We ran QSGW on cubic Ba6ZrO8 (Fm-3m) and found that its minimum direct band gap (QSGW) is 5.85 eV.

When hexagonal AsF5 (P6_3/mmc) is calculated with QSGW, the minimum direct band gap (QSGW) is 12.79 eV.

When cubic Sr2AuBi (Fm-3m) is calculated with QSGW, the minimum direct band gap (QSGW) is 0.93 eV.

We ran QSGW on rhombohedral InGeSe (R-3m) and found that its minimum direct band gap (QSGW) is 1.16 eV.